First-principles data

## MnFe<sub>2</sub>Ga(100) in Immm, slab thickness = 8.8 Å
DFT-r2SCAN results
mean NN distance: 2.516 Å
geometric slab thickness excluding atomic radii: 8.345 Å
minimum atomic pair distance r<sub>min</sub>: 2.433 Å

## WCr, (001)-cut slab, roughly 12 Å in thickness, outermost W sites occupied by V
DFT-PBEsol results
remark: doubtful
mean NN distance: 2.518 Å
thickness excluding van der Waals radii: 9.941 Å
minimum distance d<sub>min</sub> from a substitution site to any atom in the rest of the slab: 2.468 Å

## MgSc<sub>2</sub>MnO<sub>6</sub>(11-20) in R-3, slab thickness = 7.9 Å
DFT-HSE06 results
mean NN distance: 1.921 Å
geometric slab thickness excluding atomic radii: 6.898 Å
minimum atomic pair distance r<sub>min</sub>: 1.774 Å

## Ga<sub>2</sub>STe<sub>2</sub>(100) in Imm2, slab thickness = 8.2 Å
DFT-HSE06 results
mean NN distance: 2.358 Å
geometric slab thickness excluding atomic radii: 7.202 Å
minimum atomic pair distance r<sub>min</sub>: 2.207 Å